Simulation summary

WC gives MgCd2Hg2Se5 [I-4m2] a Voigt–Reuss–Hill shear modulus of 13.43 GPa, a Young's modulus (Voigt–Reuss–Hill average) of 37.06 GPa, an elastic constant C11 of 74.02 GPa, an elastic constant C12 of 34.30 GPa and an elastic constant C13 of 46.10 GPa.